First-principles data

[vdW-DF-C09] Hf5SnSb2 (101) surface (space group #140), t_film = 10.0 Å (remark: doubtful: it includes the strain energy of another functional's geometry): surface energy = 1.6 J/m2
[SCAN] InGa5P6 (space group #146), neutral native phosphorus interstitial, vs. pure elements, 24 atoms/cell (remark: doubtful: it includes the strain energy of another functional's geometry): formation energy = 3.3 eV
[LDA] ZnInAlTe4 (space group #82), lead-on-indium substitution, 1 out of 8 (remark: doubtful: the moment doesn't fit the electron count, so bands are partly filled on this k-mesh): calculated widest gap near the Fermi level = 0.420 eV, calculated gap between filled and empty levels = 0.000 eV
[r²SCAN+rVV10] Ta8Co (110) surface (space group #139), t_film = 20.3 Å (remark: doubtful: it includes the strain energy of another functional's geometry): surface energy = 3.0 J/m2
[r²SCAN+D3(BJ)] HfZrVTe2Se4 (space group #1): density = 6.408 g/cm³, mean distance to the nearest neighbour = 2.628 Å, lattice constant a = 6.455 Å, lattice constant b = 6.460 Å, lattice constant c = 7.311 Å, mean distance from Te to its 3 nearest neighbours = 2.844 Å
[r2SCAN] BeZn4S5 (11-20) surface (space group #160), t_film = 5.6 Å: ionization energy = 6.4 eV
[LDA] BaIr2Sn2, (010) film, about 12 Å thick (on the ordered crystal's own axes): work function = 4.0 eV
[r2SCAN] MgLa2 (space group P4/mmm): volume = 34 Å³/atom
[r2SCAN] ScGa5Al2N8 (space group #8), neutral nitrogen vacancy (site 1 of 8), vs. pure elements, 32 atoms/cell: formation energy = 4.8 eV
[HSE06] Pt2NiAl4 (space group R-3m), (10-10) surface, 6.0 Å film (remark: doubtful: it includes the strain energy of another functional's geometry): surface energy = 1.8 J/m2
[HSEsol] PbCdOCl2 (010) surface (space group #14), t_film = 18.1 Å: electron affinity = 3.4 eV
[r2SCAN] Al7P6As (space group #160), neutral aluminum vacancy (site 7 of 7), supercell size: 56 atoms (remark: doubtful: the moment doesn't fit the electron count, so bands are partly filled on this k-mesh): net spin moment of the cell = 1.222 μB, largest spin moment on one atom = 0.390 μB
[PET-OMat-S (machine-learned potential)] EuCu2Si2 (space group #139): formation energy = -0.5 eV/atom
[HSE06] Sc4InBiN2 (space group P-6m2), (11-20) surface, 8.2 Å film: density of states within about 0.2 eV of the Fermi level = 0.459 states/eV per atom
[HSEsol+SOC] Au2Cu3, (001) film, about 15 Å thick, with Pd for the outermost Au: calculated band gap = 0.0 eV
[r2SCAN] Sc3FeGa3Sn2 (space group #189), neutral gallium-on-scandium antisite defect, supercell size: 27 atoms (remark: doubtful: the result may have an error that comes from the set-up or the analysis): mean outward shift of the defect site's first shell of neighbours = 0.008 Å